Simulation summary

r²SCAN run on B in place of Si at the interface of PtSi(001) on Si(001), 0.84×10¹⁴ per cm² (remark: another sort of site lies lower; an idealized interface; this method failed its lab check) finished: interface segregation energy E_seg with respect to bulk Si = -0.65 eV, segregation energy E_seg from the PtSi interior = -1.01 eV, partitioning energy (bulk PtSi minus bulk Si) = 0.36 eV
r²SCAN run on Ga substituting for Si at the NiSi(101)/Si(111) interface, 1.95×10¹⁴/cm² (remark: an idealized interface; this method failed its lab check) finished: interface segregation energy E_seg with respect to bulk Si = -0.98 eV, segregation energy E_seg from the NiSi interior = -0.40 eV, partitioning energy (bulk NiSi minus bulk Si) = -0.58 eV, ΔφBn, doped minus clean interface = 0.11 eV